Calculated properties

Within r²SCAN+rVV10, a single tungsten adatom at an A-type step, with its square microfacet, on Zr(0001) (remark: this method missed its lab check on barriers; the search for paths was incomplete; the adatom is metastable, as it's lower once it enters or rearranges the surface; it may sink or react before it hops; a saddle lies slightly off the traced path; the slab's magnetism may be an artefact) is found to have a hopping barrier on the upper terrace of 0.258 eV and a hopping barrier along the step's foot of 0.994 eV. a single palladium adatom at an A-type step, with its square microfacet, on Ni(111) was studied in r²SCAN+rVV10 (remark: this method missed its lab check on barriers), where its hopping barrier on the upper terrace equals 0.100 eV, its hopping barrier along the step's foot equals 0.459 eV, its barrier for descending the step by a hop, from its upper edge equals 0.725 eV, its Ehrlich-Schwoebel barrier by a hop (descent saddle less terrace saddle) equals 0.661 eV, its barrier for descending the step by exchange, from its upper edge equals 0.396 eV and its Ehrlich-Schwoebel barrier by exchange (descent saddle less terrace saddle) equals 0.332 eV.